| Formula | Symmetry | Functional | Result |
|---|---|---|---|
| Hf1 In1 | P4/mmm, tetragonal | r2SCAN | volume 21.3 Å³/atom |
| Cs3Ta(O2)4 | I-42m | r2SCAN | computed band gap 3.90 eV |
| O1 Ti2 Zr1 | Cmmm, orthorhombic | r2SCAN, from the optical spectrum | plasma energy of the free electrons 3.64 eV |
| Al6 Mg4 O13 | I-43m, cubic | HSE06 | computed band gap 5.62 eV |